BaSrMg4As4 [C2/m] by DFT-r2SCAN → compression modulus 51 GPa
Hg2SiSe4 [I-4] by MACE-MPA-0 (machine-learned potential) → compression modulus 30 GPa
B2AsBi [P-4m2] by PET-OMAD-S (machine-learned potential) → compression modulus 101 GPa
LaThSe4Cl4 [C2] by rVV10 → compression modulus 24 GPa
ZrV2N [P4/nmm] by DFT-PBEsol → compression modulus 220 GPa
YLuH4S4Cl2 [Pm] by PET-MAD-S 1.6 (machine-learned potential) → compression modulus 22 GPa
MgCoNi2C [P4/mmm] by DFT-PBEsol → compression modulus 202 GPa
Mo3V [Cmcm] by DFT-PBEsol → compression modulus 260 GPa
Hf2CuSn [P4/mmm] by SevenNet-l3i5 (machine-learned potential) → compression modulus 111 GPa
Ca3HgF8 [Pm-3m] by PET-MAD-S 1.6 (machine-learned potential) → compression modulus 88 GPa
Mg3Hf4Zr2 [P-1] by DFT-PBEsol → compression modulus 78 GPa
Ti3W2V [P4/mmm] by SevenNet-0 (machine-learned potential) (remark: not the ground state) → compression modulus 174 GPa
Al4GaP4As [Imm2] by GFN1-xTB (tight binding) → compression modulus 69 GPa
W2Ru3Cu3 [Amm2] by DFT-PBEsol → compression modulus 278 GPa
In3Ga3Sb4As2 [P3m1] by DFT-PBEsol → compression modulus 50 GPa
RuCu2 [Cmcm] by MACE-MPA-0 (machine-learned potential) → compression modulus 181 GPa
ZrCoZn [Cmcm] by MACE-MPA-0 (machine-learned potential) → compression modulus 141 GPa
CsPdI3 [C2/m] by DFT-PBEsol → compression modulus 9 GPa
LuHBr2 [P63/mmc] by r2SCAN+D3(BJ) → compression modulus 31 GPa
HIrSSe [R3m] by DFT-PBEsol → compression modulus 54 GPa
Al3InSe4 [Pm-3m] by MACE-MPA-0 (machine-learned potential) → compression modulus 53 GPa
SrHfAu2Ga2 [P-6m2] by DFT-PBEsol → compression modulus 85 GPa
CuNi5B6 [Cm] by DFT-PBEsol → compression modulus 202 GPa
BaCaAuAg [F-43m] by PET-OMat-S (machine-learned potential) → compression modulus 34 GPa
SrRhGeSi2 [I4mm] by PET-OMat-S (machine-learned potential) → compression modulus 87 GPa
SnPb2Si5 [Cm] by MACE-MPA-0 (machine-learned potential) → compression modulus 53 GPa
Ga4AlAs2P3 [Imm2] by PET-OMat-S (machine-learned potential) → compression modulus 70 GPa
Pb3SeO4I2 [Amm2] by DFT-PBEsol → compression modulus 46 GPa
In2Ga3Sb3As2 [R3m] by MACE-MPA-0 (machine-learned potential) → compression modulus 47 GPa
V2Ta3 [R-3m] by MACE-MPA-0 (machine-learned potential) → compression modulus 180 GPa
BaCuAgSnGe [Imm2] by DFT-r2SCAN (remark: doubtful: the cell is unstable against strain in DFT) → compression modulus 62 GPa
Ca2AuP [Fm-3m] by DFT-PBEsol → compression modulus 61 GPa